HSE predicts that Zn(HSeO3)2·2H2O (P2_1/c) has a calculated energy band gap of an isolated layer of 6.07 eV.